| Crystal | Space group | System | Method | Remark | Result |
|---|---|---|---|---|---|
| cubic C1 Si1 | #216 | recoil event initiated on the carbon sublattice, coordination 4 Si, 184-atom box, 0 K, recoil angle ≈3° to [110] and 33° to a PKA-to-neighbor bond vector, impact parameter b = 0.2 Å for C 3.1 Å ahead | r2SCAN molecular dynamics | not checked against measurements; from the kinematics of one head-on collision with a free atom | minimum incident H ion energy to transfer the threshold displacement energy (any surviving defect) 82.9 eV; minimum incident He ion energy to transfer the threshold displacement energy (any surviving defect) 31.6 eV; minimum incident B ion energy to transfer the threshold displacement energy (any surviving defect) 23.8 eV; minimum incident F ion energy to transfer the threshold displacement energy (any surviving defect) 25.0 eV; minimum incident Ar ion energy to transfer the threshold displacement energy (any surviving defect) 33.3 eV; minimum incident As ion energy to transfer the threshold displacement energy (any surviving defect) 49.8 eV |
| clean 2×1-reconstructed Si(001) surface | - | band of the symmetric Si-H stretch of SiH2 bonded to Si (one mode per cell) at the reacting site after the step Si2H6(g) → Si2H5* + H* (at the two atoms of one dimer (bare Si and bare Ge)), slab model with a cell area of 2.4 nm² | rev-vdW-DF2 | the product may have lower forms | mean bond distance of the stretching bonds 1.496 Å |
| clean m-HfO2(-111) | - | surface Hf atom (bonded to 6 O, and to O of the adsorbate; 1.3 Å below the adsorbate-free surface's top heavy atom) beside intact adsorbed H2O, adsorbate coverage of 0.76 per nm² | HSE06 ΔSCF on r2SCAN+rVV10 geometries | its lab check passed, but had no case like this; at best metastable, as a reacted form is lower; less sure for a transition metal in a compound | Hf 4f7/2 BE shift from the substrate signal 0.11 eV |
| gaseous Ru(PF3)3 | - | name: tris(trifluorophosphine)ruthenium | ωB97M-V//ωB97X-D3(BJ) | a ground state's spin is unsure | 2S+1 (ground state) 1 |